DFT results

According to r2SCAN meta-GGA, a neutral molybdenum-site vacancy in K2MoO4 in Fd-3m, #227 (calculated in a cell of 28 atoms) has a M_tot per cell of 6.001 μB and a largest on-site spin moment of 1.271 μB.
At the DFT-LDA level, arsenic incorporated on the selenium sublattice in Na2MgSe2 in Ibam, #72 (1 out of 12) shows a M_tot per cell of 1 μB and a largest on-site spin moment of 0.599 μB.
According to DFT-LDA, bismuth incorporated on the silicon sublattice (site 2 of 2) in ordered Ge1.5Si1.5N4 in C2, #5 (1 out of 6) (remark: doubtful: the moment doesn't fit the electron count, so bands are partly filled on this k-mesh) has a M_tot per cell of 0.778 μB and a largest on-site spin moment of 0.104 μB.
According to r2SCAN+rVV10, tin incorporated on the boron sublattice in LiBSiO4 in I-4, #82 (1 out of 5) has a M_tot per cell of 1 μB and a largest on-site spin moment of 0.113 μB.